- In$_{2}$TeSe, 2D form: SevenNet-l3i5+D3(BJ) (machine-learned potential) formation energy -0.31 eV/atom
- NbZrCN [P4/mmm], 3 + 3 superlattice: PET-OMAD-S (machine-learned potential) formation energy -1.18 eV/atom